First-principles data

We ran DD-PBE0 on HSE06 geometries on Ge on Al's site next to a vacancy of N in wurtzite AlN (P63mc) (charge -1, spin 1/2, about Cs symmetry, nucleus: N with 4 Al at 1.86 to 1.92 Å, 3.57 Å from the atom with the most spin, mean of 2 alike) (remark: this charge is never the stable one) and found that its ¹⁴N isotropic hyperfine coupling constant is 24.1 MHz, its dipolar hyperfine coupling T of ¹⁴N (A∥ = A_iso + 2T) is 2.79 MHz, its CQ(¹⁴N) is 0.25 MHz and its spin-up minus spin-down electron count in the atom's Voronoi cell is 0.060 electrons.
We ran HSE06 on a B antisite on the N site neighboring a substitutional Be impurity at the B site (B_N–Be_B) in h-BN (at the measured lattice, charge 0, spin 1/2, about Cs symmetry, nucleus: N with 3 B at 1.49 Å and 1 Be at 1.92 Å, 3.6 Å from the atom with the most spin) and found that its ¹⁴N isotropic hyperfine coupling constant is 2.36 MHz, its dipolar hyperfine coupling T of ¹⁴N (A∥ = A_iso + 2T) is 0.55 MHz, its CQ(¹⁴N) is 0.12 MHz, its ηQ is 0.38, its spin-up minus spin-down electron count in the atom's Voronoi cell is 0.008 electrons and its s-projected spin magnetization within the atom's PAW sphere is 0.001 electrons.
When Ca on Ga's site in wurtzite GaN (P63mc) (charge +1, spin 1, about Cs symmetry, nucleus: N with 3 Ga at 1.96 to 1.98 Å and 1 Ca at 2.26 Å, with the most spin, mean of 2 alike) is calculated with PBEsol on HSE06 geometries, the ¹⁴N isotropic hyperfine coupling constant is 5.55 MHz, the dipolar hyperfine coupling T of ¹⁴N (A∥ = A_iso + 2T) is 8.46 MHz, the CQ(¹⁴N) is 0.34 MHz and the spin-up minus spin-down electron count in the atom's Voronoi cell is 0.373 electrons.